Simulation summary

According to vdW-DF-C09, Mg2Pt9Ag (space group P4/mmm) has an electronic DOS in a window of about ±0.4 eV centered on the Fermi energy of 0.793 states/eV per atom.